{"formula": "MgGa4Al", "sg": "P6/mmm", "xc": "r²SCAN", "interband ε2 (3 eV)": 7.8, "interband ε2 (5 eV)": 1.5}
{"formula": "Na3AcS3", "sg": "R-3, rhombohedral", "xc": "HSE06", "theoretical least direct gap [eV]": 4.00, "theoretical band gap with spin-orbit coupling [eV]": 3.97, "theoretical least direct gap with spin-orbit coupling [eV]": 3.97}
{"formula": "La2Rh4Sb3", "sg": "Cmce, orthorhombic", "xc": "r²SCAN", "colour CIELAB (L*)": 74, "colour CIELAB (a*)": 2, "colour CIELAB (b*)": 4, "colour CIELAB (C*)": 4}
{"formula": "Ba4Zr3O10", "sg": "I4/mmm, tetragonal", "xc": "r2SCAN + SOC", "valence spin splitting [meV]": 0.00, "valence spin splitting coefficient α [eV Å]": 0.00, "conduction spin splitting [meV]": 0.00, "conduction spin splitting coefficient α [eV Å]": 0.00}
{"formula": "PtZnIn", "sg": "P-62m", "xc": "r²SCAN", "states at the Fermi level per eV per atom of its element (Pt 5d)": 0.15, "states at the Fermi level per eV per atom of its element (Zn 3d)": 0.008, "states at the Fermi level per eV per atom of its element (In 5s)": 0.094, "states at the Fermi level per eV per atom of its element (In 5p)": 0.31}
{"formula": "C14H8I2", "sg": "C2/c, monoclinic", "xc": "r2SCAN+rVV10", "theoretical least direct gap [eV]": 2.85, "theoretical band gap with spin-orbit coupling [eV]": 2.75}
{"formula": "BaYAuSe3", "sg": "C2/m, monoclinic", "xc": "r2SCAN+rVV10", "theoretical least direct gap [eV]": 0.13, "theoretical band gap with spin-orbit coupling [eV]": 0.06}
{"formula": "LaNi2Sn", "sg": "Pnma, orthorhombic", "xc": "r²SCAN", "states at the Fermi level [per eV per atom]": 0.38}
{"formula": "Y2ZrNiCu2Al3", "sg": "Amm2, orthorhombic", "xc": "r²SCAN", "bulk modulus [GPa]": 101}
{"formula": "C6H14I4N2O2Zn", "sg": "P-1, triclinic", "xc": "r2SCAN+rVV10", "field gradient Vzz (Zn) [×10²¹ V/m²]": 1.37, "field gradient's asymmetry (Zn)": 0.38, "quadrupole coupling size (Zn) [MHz]": 4.06, "highest NQR line (Zn) [MHz]": 1.18}
{"formula": "BaCl2·H2O", "sg": "Pnma", "xc": "HSE06", "theoretical least direct gap [eV]": 6.61, "theoretical band gap with spin-orbit coupling [eV]": 6.58}
{"formula": "AgIrTe2", "sg": "R-3m, rhombohedral", "xc": "r2SCAN shifted to the HSE06 gap + SOC", "refractive index at 589 nm (across c)": 4.10, "refractive index at 589 nm (along c)": 3.67}
{"formula": "Na3GdBr6", "sg": "P21/c, monoclinic", "xc": "r2SCAN+rVV10", "shear modulus [GPa]": 9.8, "Young's modulus [GPa]": 25.5, "Poisson ratio": 0.30, "density [g/cm³]": 4.05, "hydrostatic bulk modulus [GPa]": 20.6, "universal anisotropy index": 0.39}
{"formula": "BaAg3Au2", "sg": "P6/mmm, hexagonal", "xc": "r²SCAN", "permittivity at 633 nm (ε1)": -7.8, "permittivity at 633 nm (ε2)": 9.7}
{"formula": "Sr4Pd2Ga3", "sg": "C2/m", "xc": "r²SCAN", "permittivity at 633 nm (ε1)": -8.2, "permittivity at 633 nm (ε2)": 11}
{"formula": "Rb2Na2HgAs2", "sg": "R-3m, rhombohedral", "xc": "r2SCAN+rVV10", "nearest neighbours (Hg–As) [Å]": 2.47, "nearest neighbours (Na–As) [Å]": 3.20, "nearest neighbours (Rb–As) [Å]": 3.37}
{"formula": "MnRh6Ga", "sg": "P4/mmm", "xc": "r²SCAN", "log moment slope with log volume": 0.87, "hydrostatic bulk modulus [GPa]": 230}
{"formula": "HfPtZn2", "sg": "Cmcm, orthorhombic", "xc": "r²SCAN", "formation energy [eV/atom]": -0.7}
{"formula": "C6H4F3N", "sg": "P212121, orthorhombic", "xc": "r2SCAN+rVV10 shifted to the HSE06 gap", "onset of direct absorption at 1 per μm [eV]": 4.75, "theoretical onset above band gap [eV]": 0.07, "onset of direct absorption at 10 per μm [eV]": 4.91, "direct absorption at 589 nm [per μm]": 0.00, "efficiency of an ideal solar cell 0.5 μm thick by direct absorption [%]": 0.0}
{"formula": "Zr8Fe2Rh", "sg": "C2/m, monoclinic", "xc": "r²SCAN", "largest spin moment within a sphere [μB]": 1.06}
{"formula": "Cs2TlPaF8", "sg": "I-4m2, tetragonal", "xc": "r²SCAN", "electrons per atom (filled shells, Pa 6d)": 1.3, "band centre from the valence band top (filled shells, Pa 6d) [eV]": -3.18, "electrons per atom (filled shells, Pa 5f)": 1.3, "band centre from the valence band top (filled shells, Pa 5f) [eV]": -2.08, "electrons per atom (filled shells, F 2p)": 5.5, "band centre from the valence band top (filled shells, F 2p) [eV]": -1.93}
{"formula": "CdGaWO5", "sg": "C2/c", "xc": "HSE06", "sizes of the largest moments within atomic spheres (W) [μB]": 0.43}
{"formula": "NdRhSn", "sg": "P-62m, hexagonal", "xc": "r²SCAN", "colour CIELAB (L*)": 77, "colour CIELAB (a*)": -6, "colour CIELAB (b*)": 4, "colour CIELAB (C*)": 7}
{"formula": "BiSnSbO6", "sg": "P-31c, trigonal", "xc": "r²SCAN", "shear modulus [GPa]": 66.6, "Young's modulus [GPa]": 173, "Poisson ratio": 0.30, "density [g/cm³]": 7.34, "hydrostatic bulk modulus [GPa]": 138, "universal anisotropy index": 0.60}